Calculated properties

Br-transfer step from adsorbed Al(CH3)2Br to the Mo(321) surface, Al(CH3)2Br* → Al(CH3)2* + Br* by rev-vdW-DF2 (remark: this method missed its lab check; the barrier may be too low, as DFT didn't follow the whole path) → activation barrier from the adsorbed reactant 0.15 eV, energy of the transition state relative to the gas-phase reactant -2.74 eV
surface reaction cyclo[CH(O)CHCHCHCHCH](ads) → cyclo[CCHCH(O)CHCHCH](ads) + H(ads) on Ir(111) by r²SCAN+rVV10//rev-vdW-DF2 (remark: the same calculation in rev-vdW-DF2 missed its lab check) → activation barrier from the adsorbed reactant 1.02 eV
dissociation step *CHCHCHCC → *CHCHCH + *C2 on the Al-terminated (001) facet of theta-phase CuAl2 by optB88-vdW//rev-vdW-DF2 (remark: the same calculation in rev-vdW-DF2 missed its lab check) → activation barrier from the adsorbed reactant 0.89 eV
loss of one H atom from adsorbed SiHI to the surface, forming SiI* and H*, on Si-terminated TaSi2(10-12) by RPBE//rev-vdW-DF2 → activation barrier from the adsorbed reactant 0.02 eV